Computed values

r2SCAN run on MgNi2P [Pnma] finished: interband ε2 (3 eV) = 11, interband ε2 (5 eV) = 6.6
r2SCAN run on Y4Ni2Ru [C2/m] finished: interband ε2 (3 eV) = 13, interband ε2 (5 eV) = 6.1
r2SCAN run on Zr5Ir [C2/m] finished: interband ε2 (0.5 eV) = 86, interband ε2 (0.75 eV) = 55, interband ε2 (1 eV) = 44, interband ε2 (1.25 eV) = 33, interband ε2 (1.5 eV) = 28, interband ε2 (2 eV) = 23
r2SCAN run on La3ZrPd12 [P4/mmm] finished: interband ε2 (0.5 eV) = 22, interband ε2 (0.75 eV) = 5.9, interband ε2 (1 eV) = 2.5, interband ε2 (1.25 eV) = 2.7, interband ε2 (1.5 eV) = 3.8, interband ε2 (2 eV) = 24
r2SCAN run on AmOBr [P4/nmm] finished: interband ε2 (3 eV) = 0.52, interband ε2 (5 eV) = 1.8
r2SCAN run on Ni5Ga4Al [P4/mmm] finished: interband ε2 (3 eV) = 8.1, interband ε2 (5 eV) = 7.2
r2SCAN run on Sr2TmReO6 [Fm-3m] finished: interband ε2 (3 eV) = 0.01, interband ε2 (5 eV) = 4.9
r2SCAN+rVV10 run on TaTe4 [P4/mcc] finished: interband ε2 (0.5 eV) = 22, interband ε2 (0.75 eV) = 7.8, interband ε2 (1 eV) = 5.7, interband ε2 (1.25 eV) = 16, interband ε2 (1.5 eV) = 14, interband ε2 (2 eV) = 17
r2SCAN run on Ca2CuIn3 [Cm] finished: interband ε2 (0.5 eV) = 31, interband ε2 (0.75 eV) = 35, interband ε2 (1 eV) = 30, interband ε2 (1.25 eV) = 26, interband ε2 (1.5 eV) = 26, interband ε2 (2 eV) = 23
r2SCAN run on LaRh3PtB [P6/mmm] finished: interband ε2 (0.5 eV) = 70, interband ε2 (0.75 eV) = 47, interband ε2 (1 eV) = 35, interband ε2 (1.25 eV) = 28, interband ε2 (1.5 eV) = 24, interband ε2 (2 eV) = 24
r2SCAN run on Sr2Pd5Cu2Bi [P4/mbm] finished: interband ε2 (0.5 eV) = 35, interband ε2 (0.75 eV) = 31, interband ε2 (1 eV) = 22, interband ε2 (1.25 eV) = 26, interband ε2 (1.5 eV) = 30, interband ε2 (2 eV) = 22
r2SCAN run on Ba2Pd4AgGe3 [P-4m2] finished: interband ε2 (3 eV) = 7.4, interband ε2 (5 eV) = 6.5